Task: estimate the transition-state theory on r2SCAN+rVV10 result for the reaction [C4H11O3Si]H* + MoCl5 → [C4H11O3Si]MoCl4* + HCl at a full inhibitor layer of butyltrihydroxysilane (bound by Si(nBu)(OH)3 → SiC4H11O3* + ½ H2; 5.2 per nm²) on Mo (110), bare (surface cell area 1.54 nm², p = 10 Pa) (remark: not checked against measurements; a product has no bond to the surface, and might desorb; an unconfirmed saddle; each molecule is taken to wait as the bound ion; the adsorbed precursor is ionized, so this holds only at about one per cell; the reference layer relaxed to a lower form; with estimated vibrations).
Answer: log10 of net reaction events per site per second at 250 °C, disregarding competing reactions -2.1, log10 of net reaction events per site per second at 400 °C, disregarding competing reactions 0.0 and log10 of net reaction events per site per second at 550 °C, disregarding competing reactions -0.1

Task: estimate the transition-state theory on r2SCAN+rVV10 result for the reaction CoCp(CO)2 → Co(C5H5)(CO)* + CO (CoCp(CO)2 = dicarbonyl(cyclopentadienyl)cobalt) at a full inhibitor layer of (dimethylamino)trimethylsilane (bound by SiMe3(NMe2) + H* → SiC3H9* + C2H7N; 2.8 per nm²), less one molecule per cell, on amorphous SiO2 surface bearing 4.1 OH groups per nm² (surface cell area 1.45 nm², p = 10 Pa) (remark: not checked against measurements; no saddle was found; one patch of a glass that a learned potential made; the products lie above the transition state; the slab has a lower form; with estimated vibrations).
Answer: log10 of net reaction events per site per second at 150 °C, disregarding competing reactions -18.5, log10 of net reaction events per site per second at 250 °C, disregarding competing reactions -14.9 and log10 of net reaction events per site per second at 350 °C, disregarding competing reactions -12.5

Task: estimate the transition-state theory on HSE06-D3(BJ)//r2SCAN+rVV10 result for the reaction Mo(NMe2)3* + H2 → MoH(NMe2)2* + HNMe2 (with further changes of bonds) on hydroxylated monoclinic ZrO2(-111), with 4.5 bridging OH per nm², carrying the product of O-H* + Mo(NMe2)4 → O-Mo(NMe2)3* + HNMe2 (surface cell area 1.33 nm², p = 10 Pa) (remark: not checked against measurements; a barrierless path may exist; a bond of the adsorbed molecule is much longer than in the gas; a structure isn't fully relaxed; includes a rearrangement of the surface; other bonds change too; the precursor's own reaction is doubtful).
Answer: log10 of net reaction events per site per second at 150 °C, disregarding competing reactions -6.2, log10 of net reaction events per site per second at 250 °C, disregarding competing reactions -4.6, log10 of net reaction events per site per second at 350 °C, disregarding competing reactions -3.5 and log10 of net reaction events per site per second at 450 °C, disregarding competing reactions -2.7

Q: What does transition-state theory on r2SCAN+rVV10 give for the reaction Mn(EtCp)2 → Mn(EtCp)* + EtCp* (Mn(EtCp)2 = bis(ethylcyclopentadienyl)manganese) on bare TiN(100) slab (surface cell area 1.16 nm², p = 10 Pa) (remark: this method missed its lab check on sticking probabilities; a higher saddle may lie on the way; a lower path may exist; a structure isn't fully relaxed; crowded by its periodic images; the adsorbed molecule has a nearly broken bond; the gas's spin state is unsure; the product can fall back, so it assumes a further step that takes 1 s)?
A: The log10 of net reaction events per site per second at 150 °C, disregarding competing reactions is 4.2, the log10 of net reaction events per site per second at 250 °C, disregarding competing reactions is 4.2, the log10 of net reaction events per site per second at 350 °C, disregarding competing reactions is 3.6 and the log10 of net reaction events per site per second at 450 °C, disregarding competing reactions is 1.0.

Task: estimate the transition-state theory on r2SCAN+rVV10 result for the reaction Ge-H* + Ru(EtCp)2 → Ge-Ru(EtCp)* + EtCpH (Ru(EtCp)2 = bis(ethylcyclopentadienyl)ruthenium) at a full inhibitor layer of (dimethylamino)trimethylsilane (bound by SiMe3(NMe2) + H* → SiC3H9* + C2H7N; 3.3 per nm²), less one molecule per cell, on Si0.5Ge0.5(100), with OH on each dimer's Si and H on its Ge, on alternate sides of the row (1.22 nm² cell, gas at 10 Pa) (remark: not checked against measurements; a higher saddle may lie on the way; from a constrained structure, not a true saddle; one random arrangement of the alloy; the separated products may be too high; with estimated vibrations).
Answer: log10 of net reaction events per site per second at 150 °C, disregarding competing reactions -35.2, log10 of net reaction events per site per second at 250 °C, disregarding competing reactions -28.7 and log10 of net reaction events per site per second at 350 °C, disregarding competing reactions -24.2

Task: estimate the transition-state theory on r2SCAN+rVV10 result for the reaction O-H* + HfCl4 → O-HfCl3* + HCl at a full inhibitor layer of 3-hexyne (bound by hexyne + H* → C6H11*; 2.8 per nm²) on w-CoO(0001) with a bridging OH density of 5.7 × 10¹⁴ cm⁻² (Co native oxide model) (surface cell area 1.40 nm², p = 10 Pa) (remark: not checked against measurements; from a constrained structure, not a true saddle; the separated products may be too high; the true top may be higher; with estimated vibrations).
Answer: log10 of net reaction events per site per second at 150 °C, disregarding competing reactions -5.2, log10 of net reaction events per site per second at 250 °C, disregarding competing reactions -4.4 and log10 of net reaction events per site per second at 350 °C, disregarding competing reactions -3.8

Task: estimate the transition-state theory on HSE06-D3(BJ)//r2SCAN+rVV10 result for the reaction O-H* + RuO4 → O-RuO3(OH)* on m-HfO2(-111) with surface hydroxyls present as bridging OH (2.3 nm⁻²) and terminal OH (2.3 nm⁻²) (surface cell area 1.31 nm², p = 10 Pa) (remark: r2SCAN+rVV10 missed its lab check on sticking probabilities; a lower path may exist; other bonds change too; the adsorbed and transition states count from slightly different forms of the surface; the product can fall back, so it assumes a further step that takes 1 s; the reference surface relaxed to a lower form; the surface rearranged as it relaxed).
Answer: log10 of net reaction events per site per second at 150 °C, disregarding competing reactions -5.7, log10 of net reaction events per site per second at 250 °C, disregarding competing reactions -7.2, log10 of net reaction events per site per second at 350 °C, disregarding competing reactions -8.2 and log10 of net reaction events per site per second at 450 °C, disregarding competing reactions -8.9

Task: estimate the transition-state theory on r2SCAN+rVV10 result for the reaction [C5H14NSi]* + Y(MeCp)3 → MeCp* + [C5H14NSi]Y(MeCp)2* (Y(MeCp)3 = tris(methylcyclopentadienyl)yttrium) at a full inhibitor layer of (dimethylamino)trimethylsilane (bound by SiMe3(NMe2) → SiC5H14N* + ½ H2; 2.0 per nm²) on W (110), bare (surface cell area 1.48 nm², p = 10 Pa) (remark: not checked against measurements; from a constrained structure, not a true saddle; the product can fall back, so it assumes a further step that takes 1 s; with estimated vibrations).
Answer: log10 of net reaction events per site per second at 150 °C, disregarding competing reactions -19.7, log10 of net reaction events per site per second at 250 °C, disregarding competing reactions -19.1 and log10 of net reaction events per site per second at 350 °C, disregarding competing reactions -18.7

Task: estimate the transition-state theory on optB88-vdW//r2SCAN+rVV10 result for the reaction O-H* + Ru(EtCp)2 → O-Ru(EtCp)* + EtCpH (Ru(EtCp)2 = bis(ethylcyclopentadienyl)ruthenium) at a full inhibitor layer of aniline (bound by aniline + OH* → C6H6N* + H2O; 2.7 per nm²), less one molecule per cell, on amorphous MoO3 with 4.1 OH/nm² (model of the native oxide on Mo) (surface cell area 1.46 nm², p = 10 Pa) (remark: not checked against measurements; an unconfirmed saddle; one patch of a glass that a learned potential made; with estimated vibrations).
Answer: log10 of net reaction events per site per second at 150 °C, disregarding competing reactions -6.8, log10 of net reaction events per site per second at 250 °C, disregarding competing reactions -4.6 and log10 of net reaction events per site per second at 350 °C, disregarding competing reactions -3.1

Task: estimate the transition-state theory on r2SCAN+rVV10 result for the reaction Si-H* + Ru(PhEt)(Et-chd) → Si-Ru(Et-chd)(PhEt·H)* (Ru(PhEt)(Et-chd) = (1-ethyl-1,4-cyclohexadiene)(ethylbenzene)ruthenium) on 4H-SiC(0001):H (one Si–H bond per topmost Si) (surface cell area 0.98 nm², p = 10 Pa) (remark: this method missed its lab check on sticking probabilities; a higher saddle may lie on the way; a lower path may exist; crowded by its periodic images; on the hexagonally stacked one of this polytype's two terraces; the product can fall back, so it assumes a further step that takes 1 s; with estimated vibrations).
Answer: log10 of net reaction events per site per second at 150 °C, disregarding competing reactions -34.3, log10 of net reaction events per site per second at 250 °C, disregarding competing reactions -30.3, log10 of net reaction events per site per second at 350 °C, disregarding competing reactions -27.5 and log10 of net reaction events per site per second at 450 °C, disregarding competing reactions -25.5

Q: What does transition-state theory on HSE06-D3(BJ)//r2SCAN+rVV10 give for the reaction O-H* + MoCl5 → O-MoCl4* + HCl at a full inhibitor layer of trimethoxy(propyl)silane (bound by Si(nPr)(OMe)3 + H* → SiC5H13O2* + CH4O; 1.6 per nm²) on amorphous Ta2O5 surface bearing 4.7 OH groups per nm² (surface cell area 1.27 nm², p = 10 Pa) (remark: not checked against measurements; one patch of a glass that a learned potential made; the slab has a lower form; with estimated vibrations)?
A: The log10 of net reaction events per site per second at 250 °C, disregarding competing reactions is -0.7, the log10 of net reaction events per site per second at 400 °C, disregarding competing reactions is -0.7 and the log10 of net reaction events per site per second at 550 °C, disregarding competing reactions is -0.6.

Task: estimate the transition-state theory on rev-vdW-DF2//r2SCAN+rVV10 result for the reaction C2F3O2* + H2O → CF3COOH + OH* at a full inhibitor layer of CF3COOH (bound by CF3COOH → C2O2F3* + ½ H2; 6.3 per nm²) on Ru (0001), bare (surface cell area 1.57 nm², p = 10 Pa) (remark: r2SCAN+rVV10 missed its lab check on layers' densities and losses; the loss may only thin the layer).
Answer: log10 of net reaction events per site per second at 150 °C, disregarding competing reactions -1.2, log10 of net reaction events per site per second at 250 °C, disregarding competing reactions -0.9, log10 of net reaction events per site per second at 350 °C, disregarding competing reactions -0.7 and log10 of net reaction events per site per second at 450 °C, disregarding competing reactions -0.6

Task: estimate the transition-state theory on rev-vdW-DF2//r2SCAN+rVV10 result for the reaction MoCl5 → MoCl4* + Cl* at a full inhibitor layer of aniline (bound by aniline → C6H6N* + H*; 3.6 per nm²), less one molecule per cell, on bare CoSi2(111), ending in a Si-Co-Si trilayer (1.10 nm² cell, gas at 10 Pa) (remark: not checked against measurements; from a constrained structure, not a true saddle; with estimated vibrations).
Answer: log10 of net reaction events per site per second at 250 °C, disregarding competing reactions 4.1, log10 of net reaction events per site per second at 400 °C, disregarding competing reactions 3.9 and log10 of net reaction events per site per second at 550 °C, disregarding competing reactions 1.1

Task: estimate the transition-state theory on r2SCAN+rVV10 result for the reaction Ru(PhEt)(Et-chd) → Ru(PhEt)* + Et-chd* (with further changes of bonds; Ru(PhEt)(Et-chd) = (1-ethyl-1,4-cyclohexadiene)(ethylbenzene)ruthenium) on bare C54-TiSi2(001) (1.57 nm² cell, gas at 10 Pa) (remark: this method missed its lab check on sticking probabilities; a by-product's leaving isn't counted; a higher saddle may lie on the way; crowded by its periodic images; other bonds change too; the adsorbed molecule has a nearly broken bond; the product can fall back, so it assumes a further step that takes 1 s; the saddle may be that of another motion; the slab has a lower form).
Answer: log10 of net reaction events per site per second at 150 °C, disregarding competing reactions 0.1, log10 of net reaction events per site per second at 250 °C, disregarding competing reactions 0.0, log10 of net reaction events per site per second at 350 °C, disregarding competing reactions 0.0 and log10 of net reaction events per site per second at 450 °C, disregarding competing reactions -0.1

Task: estimate the transition-state theory on rev-vdW-DF2//r2SCAN+rVV10 result for the reaction C5H7O2* + H2 → Hacac + H* at a full inhibitor layer of acetylacetone (enol) (bound by Hacac → C5H7O2* + ½ H2; 2.7 per nm²) on bare Co(0001) (1.47 nm² cell, gas at 10 Pa) (remark: r2SCAN+rVV10 missed its lab check on layers' densities and losses; the loss may only thin the layer).
Answer: log10 of net reaction events per site per second at 150 °C, disregarding competing reactions -9.4, log10 of net reaction events per site per second at 250 °C, disregarding competing reactions -7.0, log10 of net reaction events per site per second at 350 °C, disregarding competing reactions -5.5 and log10 of net reaction events per site per second at 450 °C, disregarding competing reactions -4.3

Task: estimate the transition-state theory on optB88-vdW//r2SCAN+rVV10 result for the reaction Ta(NMe2)5 → Ta(NMe2)4* + NMe2* (Ta(NMe2)5 = pentakis(dimethylamido)tantalum) at a full inhibitor layer of acetic acid (bound by AcOH → C2H3O2* + ½ H2; 5.2 per nm²) on bare cubic TaN(100), distorted (1.54 nm² cell, gas at 10 Pa) (remark: not checked against measurements; from a constrained structure, not a true saddle; its electronic state is in doubt; the final products' energy is unknown; the ideal slab's distortion is peculiar to this cell; with estimated vibrations).
Answer: log10 of net reaction events per site per second at 150 °C, disregarding competing reactions -47.2, log10 of net reaction events per site per second at 250 °C, disregarding competing reactions -39.3 and log10 of net reaction events per site per second at 350 °C, disregarding competing reactions -33.8

Task: estimate the transition-state theory on rev-vdW-DF2//r2SCAN+rVV10 result for the reaction [C6H6N]* + WOCl4 → Cl* + [C6H6N]WOCl3 at a full inhibitor layer of aniline (bound by aniline + OH* → C6H6N* + H2O; 4.5 per nm²), less one molecule per cell, on amorphous Al2O3 surface bearing 7.2 OH groups per nm² (surface cell area 1.11 nm², p = 10 Pa) (remark: not checked against measurements; from a constrained structure, not a true saddle; one patch of a glass that a learned potential made; the slab has a lower form; with estimated vibrations).
Answer: log10 of net reaction events per site per second at 250 °C, disregarding competing reactions -5.0, log10 of net reaction events per site per second at 400 °C, disregarding competing reactions -4.1 and log10 of net reaction events per site per second at 550 °C, disregarding competing reactions -3.4

Task: estimate the transition-state theory on r2SCAN+rVV10 result for the reaction Si(OH)(OtBu)3 → C12H27O4Si* + H* (by O-H scission; Si(OH)(OtBu)3 = tris(tert-butoxy)(hydroxy)silane) on Cu (111), bare (surface cell area 1.48 nm², p = 10 Pa) (remark: this method missed its lab check on sticking probabilities; assumes that the H is carried off).
Answer: log10 of net reaction events per site per second at 150 °C, disregarding competing reactions 3.9, log10 of net reaction events per site per second at 250 °C, disregarding competing reactions 3.6, log10 of net reaction events per site per second at 350 °C, disregarding competing reactions 2.9 and log10 of net reaction events per site per second at 450 °C, disregarding competing reactions 2.3

Task: estimate the transition-state theory on r2SCAN+rVV10 result for the reaction SiCl4 → SiCl3* + Cl* on bare Si(100), with buckled dimers (p(2×2)) (1.18 nm² cell, gas at 10 Pa) (remark: this method missed its lab check on sticking probabilities; a lower path may exist; the path was followed in a higher electronic state; the product may have a lower form).
Answer: log10 of net reaction events per site per second at 150 °C, disregarding competing reactions 0.5, log10 of net reaction events per site per second at 250 °C, disregarding competing reactions 0.5 and log10 of net reaction events per site per second at 450 °C, disregarding competing reactions 0.6

Task: estimate the transition-state theory on r2SCAN+rVV10 result for the reaction MoOCl4 → MoOCl3* + Cl* on amorphous InGaZnO4 surface bearing 6.9 OH groups per nm² (surface cell area 1.16 nm², p = 10 Pa) (remark: this method missed its lab check on sticking probabilities; a higher saddle may lie on the way; includes a rearrangement of the surface; one patch of a glass that a learned potential made; other bonds change too; the adsorbed molecule has a nearly broken bond; the product can fall back, so it assumes a further step that takes 1 s; the product may have a lower form; the slab has a lower form).
Answer: log10 of net reaction events per site per second at 150 °C, disregarding competing reactions -4.1, log10 of net reaction events per site per second at 250 °C, disregarding competing reactions -3.4, log10 of net reaction events per site per second at 350 °C, disregarding competing reactions -2.9 and log10 of net reaction events per site per second at 450 °C, disregarding competing reactions -2.5

Q: What does transition-state theory on r2SCAN+rVV10 give for the reaction MoO2Br* + H2 → MoHOBr(OH)* on (0001)-oriented AlN (uppermost Al sites ¾ NH2, ¼ NH3) with N-bound MoO2Br left by HBr elimination between MoO2Br2 and a surface N-H group (surface cell area 1.00 nm², p = 10 Pa) (remark: not checked against measurements; the adsorbed and transition states count from slightly different forms of the surface; the polar slab has an unscreened field; the precursor's own reaction is doubtful; the product can fall back, so it assumes a further step that takes 1 s; the reference surface relaxed to a lower form; with estimated vibrations)?
A: The log10 of net reaction events per site per second at 150 °C, disregarding competing reactions is -19.9, the log10 of net reaction events per site per second at 250 °C, disregarding competing reactions is -18.0, the log10 of net reaction events per site per second at 350 °C, disregarding competing reactions is -16.8 and the log10 of net reaction events per site per second at 450 °C, disregarding competing reactions is -15.8.

Q: What does transition-state theory on optB88-vdW//r2SCAN+rVV10 give for the reaction O-H* + Ru(EtCp)(dmpd) → O-Ru(dmpd)* + EtCpH (Ru(EtCp)(dmpd) = (2,4-dimethylpentadienyl)(ethylcyclopentadienyl)ruthenium) on β-Si3N4(0001) with 6.0 OH/nm² and 6.0 NH/nm² (surface cell area 1.50 nm², p = 10 Pa) (remark: r2SCAN+rVV10 missed its lab check on sticking probabilities; the slab has a lower form)?
A: The log10 of net reaction events per site per second at 150 °C, disregarding competing reactions is -10.2, the log10 of net reaction events per site per second at 250 °C, disregarding competing reactions is -7.3, the log10 of net reaction events per site per second at 350 °C, disregarding competing reactions is -5.5 and the log10 of net reaction events per site per second at 450 °C, disregarding competing reactions is -4.6.